Simulation summary

r2SCAN+rVV10 run on monoclinic NpS2Cl2 (C2/m, no. 12) finished: normalized first moment of the occupied Cl 3p projected density of states about the VBM = -3.07 eV